Simulation summary

When the Re_Ti defect in antiferrodistortive O₃SrTi (charge +2, spin 1/2, about C1 symmetry, nucleus: Sr with 12 O at 2.64 to 2.94 Å, 3.43 Å from the atom with the most spin) is calculated with PBEsol on HSE06 geometries (remark: some of the distortion may be the host's own; the isotropic part lacks core polarization), the a_iso(⁸⁷Sr) is -0.69 MHz and the b(⁸⁷Sr) (hyperfine convention A∥ = a + 2b) is -0.12 MHz.